DFT results

Ti3GaN in Pm-3m, (110) surface | r2SCAN meta-GGA | surface energy: 2.07 J/m²
LiCu$_{3}$TiS$_{4}$ in P-43m, (311) surface | r2SCAN meta-GGA | surface energy: 0.66 J/m²
P$_{4}$O$_{6}$ in P2$_{1}$/m, (012) surface | r2SCAN+rVV10 (remark: perhaps lowered by a distortion) | surface energy: 0.08 J/m²
Mg$_{3}$HfSn$_{4}$I$_{18}$ in P3, (0001) surface | r2SCAN meta-GGA | surface energy: 0.02 J/m²
Hf$_{3}$Au$_{4}$Sn$_{4}$ in Cm, (30-1) surface | r2SCAN meta-GGA (remark: may be polar) | surface energy: 1.28 J/m²
Cs$_{2}$Sc$_{4}$O$_{7}$ in C2/m, (100) surface | r2SCAN+rVV10 | surface energy: 0.37 J/m²
Hf$_{3}$TiGe$_{7}$TcF$_{32}$ in P1, (101) surface | r2SCAN+rVV10 | surface energy: 0.28 J/m²
MoIrB in Pnma, (210) surface | r2SCAN meta-GGA | surface energy: 2.30 J/m²
VMo in Pm-3m, (310) surface | r2SCAN meta-GGA | surface energy: 3.21 J/m²
CdZnO$_{2}$ in Pna2$_{1}$, (210) surface | r2SCAN meta-GGA | surface energy: 1.02 J/m²
Ca5MgMn11BeP12 in P1, (10-1) surface | r2SCAN meta-GGA | surface energy: 1.16 J/m²
LiY$_{2}$CuSe$_{4}$ in R3m, (0001) surface | r2SCAN meta-GGA (remark: may be polar) | surface energy: 0.65 J/m²
Co$_{20}$B$_{7}$ in I4, (103) surface | r2SCAN meta-GGA | surface energy: 2.70 J/m²
AgSbO3 in C2/m, (001) surface | r2SCAN meta-GGA | surface energy: 0.37 J/m²
Ni$_{4}$TiO$_{6}$ in Fddd, (010) surface | r2SCAN+U | surface energy: 1.11 J/m²
AgBi$_{11}$Ta$_{4}$O$_{28}$ in P1, (010) surface | r2SCAN meta-GGA | surface energy: 0.61 J/m²